Calculated properties

Formula & Symmetry & Method & Remark & Transition-state energy E_TS for dissociative adsorption of CH4 (r²SCAN) [eV] \\
\hline
IrFeTa6(111) & Pm-3 & r2SCAN meta-GGA & on (111), next to Ta, at a higher saddle than the lowest, with the bond at 1.44 Å & 0.28 \\